Within PBEsol, indium- and chlorine-doped TiO₂ anatase (1 In in place of titanium and 1 Cl in place of oxygen in 16 formula units) (lowest-energy configuration located, no residual stress, space group Pm, ideal anatase a ≤ b, single domain, 0 K, constant-strain (clamped) conditions) (remark: the same calculation in r2SCAN+rVV10 missed its lab check; the cell is polar, so this may be a frozen ferroelectric's response) is found to have an average static dielectric constant of 67.6, an a-axis static dielectric constant of 61.4, a static permittivity ε_b of 113 and a static relative permittivity along the c axis of 28.1.